DFT results

[r²SCAN] Au1 Ca1 La1 Zn1(110) surface (F-43m), 5.2 Å thick film: mean distance to the closest neighbouring atom = 2.967 angstrom, slab thickness between the outermost nuclei = 3.036 angstrom, minimum distance between any two atoms = 2.930 angstrom